Computed values

[DFT-r2SCAN] AuAg₁₂In₂Sn (P4mm, #99), neutral vacancy on the Ag sublattice (VAg) (site 8 of 8), 32-atom supercell: average outward displacement of the defect's nearest neighbors = -0.030 Å, maximum host-atom displacement = 0.052 Å
[DFT-PBEsol] ordered Ge₀.₁₂₅Si₀.₈₇₅ (C2/m, #12), neutral vacancy on the Si sublattice (VSi) (site 4 of 7), 48-atom supercell: average outward displacement of the defect's nearest neighbors = -0.478 Å, maximum host-atom displacement = 1.129 Å
[DFT-r2SCAN] Fe2Ni7 (P-31m), neutral Ni vacancy (next to 6 Fe and 6 Ni), 27-atom cell: average outward displacement of the defect's nearest neighbors = -0.030 Å, maximum host-atom displacement = 0.030 Å
[DFT-r2SCAN] In₆GaP₄As₃ (Cm, #8), neutral vacancy on the As sublattice (VAs) (site 1 of 3), 28-atom supercell: average outward displacement of the defect's nearest neighbors = -0.185 Å, maximum host-atom displacement = 0.499 Å
[DFT-r2SCAN] ordered Co₂Si₀.₅Ge₀.₅ (Pmc2₁, #26), neutral Ge antisite on the Co site (GeCo) (next to 8 Co, 2 Ge and 3 Si), 24-atom supercell: average outward displacement of the defect's nearest neighbors = 0.044 Å, maximum host-atom displacement = 0.330 Å
[DFT-r2SCAN] PdAuSnBi (P3m1), neutral Pd-on-Au antisite, 36-atom cell: average outward displacement of the defect's nearest neighbors = -0.053 Å, maximum host-atom displacement = 0.084 Å
[DFT-PBEsol] ScNi2AsO6 (R3), neutral Ni vacancy (site 1 of 2), 40-atom cell: average outward displacement of the defect's nearest neighbors = 0.101 Å, maximum host-atom displacement = 0.228 Å
[r²SCAN+D3(BJ)] Pt5S4Se3Te3 (P3m1), neutral Te-on-S antisite (site 3 of 4), 45-atom cell: average outward displacement of the defect's nearest neighbors = 0.100 Å, maximum host-atom displacement = 0.153 Å
[DFT-r2SCAN] Y5Hf3N8 (R-3m), neutral N vacancy (next to 3 Hf and 3 Y), 32-atom cell: average outward displacement of the defect's nearest neighbors = 0.056 Å, maximum host-atom displacement = 0.076 Å
[DFT-r2SCAN] RbAlC₂O₆ (R3̄, #148), neutral vacancy on the Rb sublattice (VRb), 40-atom supercell: average outward displacement of the defect's nearest neighbors = 0.008 Å, maximum host-atom displacement = 0.021 Å
[DFT-r2SCAN] La4As3Se (P2/c), neutral La vacancy (next to 4 As and 2 Se), 32-atom cell: average outward displacement of the defect's nearest neighbors = 0.069 Å, maximum host-atom displacement = 0.088 Å
[DFT-r2SCAN] HfZr3NbN5 (R3m), neutral Zr vacancy (site 3 of 3), 30-atom cell: average outward displacement of the defect's nearest neighbors = 0.085 Å, maximum host-atom displacement = 0.206 Å
[DFT-PBEsol] In7GaAsSb7 (P1), neutral In vacancy (site 1 of 7), 48-atom cell: average outward displacement of the defect's nearest neighbors = -0.513 Å, maximum host-atom displacement = 0.561 Å
[DFT-r2SCAN] In₆GaSn₂ (C2/m, #12), neutral Ga antisite on the Sn site (GaSn), 27-atom supercell: average outward displacement of the defect's nearest neighbors = -0.108 Å, maximum host-atom displacement = 0.336 Å
[DFT-PBEsol] Fe₆AlSn (P4/mmm, #123), neutral vacancy on the Fe sublattice (VFe) (next to 8 Fe), 32-atom supercell: average outward displacement of the defect's nearest neighbors = -0.101 Å, maximum host-atom displacement = 0.106 Å
[DFT-r2SCAN] Sr3Ta2TiO9 (P-3m1), neutral O vacancy (next to 1 Ta and 1 Ti), 30-atom cell: average outward displacement of the defect's nearest neighbors = -0.031 Å, maximum host-atom displacement = 0.111 Å
[DFT-r2SCAN] FeAl₅ (I4/mcm, #140), neutral vacancy on the Fe sublattice (VFe), 24-atom supercell: average outward displacement of the defect's nearest neighbors = 0.047 Å, maximum host-atom displacement = 0.076 Å
[DFT-r2SCAN] Cd₄SSeTe₂ (Amm2, #38), neutral Te antisite on the S site (TeS), 32-atom supercell: average outward displacement of the defect's nearest neighbors = 0.221 Å, maximum host-atom displacement = 0.242 Å
[DFT-r2SCAN] Y₃ScO₆ (Cmc2₁, #36), neutral vacancy on the Sc sublattice (VSc), 40-atom supercell: average outward displacement of the defect's nearest neighbors = 0.193 Å, maximum host-atom displacement = 0.489 Å
[DFT-r2SCAN] ordered Sc₀.₇₅Al₀.₂₅N (P2/m, #10), neutral Sc antisite on the Al site (ScAl), 32-atom supercell: average outward displacement of the defect's nearest neighbors = 0.067 Å, maximum host-atom displacement = 0.089 Å
[DFT-PBEsol] Pb₄Sn₄S₇Se (Pm, #6), neutral vacancy on the S sublattice (VS) (site 7 of 7), 32-atom supercell: average outward displacement of the defect's nearest neighbors = -0.078 Å, maximum host-atom displacement = 0.174 Å
[DFT-r2SCAN] LaYRh₂Ge₄ (C2/m, #12), neutral vacancy on the Rh sublattice (VRh), 32-atom supercell: average outward displacement of the defect's nearest neighbors = 0.021 Å, maximum host-atom displacement = 0.229 Å
[DFT-r2SCAN] RhPt₅Zn₆ (P2/m, #10), neutral vacancy on the Pt sublattice (VPt) (next to 4 Pt and 8 Zn), 24-atom supercell: average outward displacement of the defect's nearest neighbors = -0.048 Å, maximum host-atom displacement = 0.081 Å
[DFT-r2SCAN] Y4O (Pm-3m), neutral Y vacancy (14-fold site), 35-atom cell: average outward displacement of the defect's nearest neighbors = 0.483 Å, maximum host-atom displacement = 0.663 Å
[DFT-PBEsol] UNiGa₅ (P4/mmm, #123), neutral Ni antisite on the Ga site (NiGa) (12-fold site), 28-atom supercell (remark: not the ground state): average outward displacement of the defect's nearest neighbors = -0.056 Å, maximum host-atom displacement = 0.088 Å
[DFT-r2SCAN] La₃RhAl₃Ge₂ (P31m, #157), neutral Al antisite on the La site (AlLa), 27-atom supercell: average outward displacement of the defect's nearest neighbors = -0.082 Å, maximum host-atom displacement = 0.197 Å
[DFT-r2SCAN] Pd₈Ge (I4/mmm, #139), neutral Ge antisite on the Pd site (GePd) (next to 2 Ge and 10 Pd), 27-atom supercell: average outward displacement of the defect's nearest neighbors = -0.028 Å, maximum host-atom displacement = 0.381 Å
[r²SCAN+rVV10] ZrWMo₂S₈ (P6̄m2, #187), neutral vacancy on the S sublattice (VS) (site 4 of 4), 36-atom supercell: average outward displacement of the defect's nearest neighbors = 0.003 Å, maximum host-atom displacement = 0.083 Å
[DFT-r2SCAN] Ti₅Mn₄Co (P4/mmm, #123), neutral vacancy on the Ti sublattice (VTi) (site 1 of 3), 40-atom supercell (remark: doubtful): average outward displacement of the defect's nearest neighbors = -0.179 Å, maximum host-atom displacement = 0.185 Å
[DFT-HSE06] ordered Hg₀.₅Zn₀.₅S (R3m, #160), neutral Hg antisite on the Zn site (HgZn), 28-atom supercell: average outward displacement of the defect's nearest neighbors = 0.169 Å, maximum host-atom displacement = 0.172 Å
[DFT-HSE06] In₅Al₃P₃As₅ (Pm, #6), neutral As antisite on the P site (AsP) (next to 4 In), 32-atom supercell: average outward displacement of the defect's nearest neighbors = 0.055 Å, maximum host-atom displacement = 0.067 Å
[DFT-r2SCAN] Co₂Al₃Si (Fd3̄m, #227), neutral Al antisite on the Si site (AlSi), 24-atom supercell: average outward displacement of the defect's nearest neighbors = 0.026 Å, maximum host-atom displacement = 0.048 Å